Simulation summary

Task: estimate the r2SCAN result for hydrogen interstitial defect in a-Ga-Sn-O, Ga/Sn = 1/1 (site average) (remark: a learned potential made the glass; not checked against measurements; some of its traps are shallow in r2SCAN, and may ionise in a larger cell).
Answer: energy as a hydroxyl beside two trapped electrons less that as a hydride (charge -1) -1.09 eV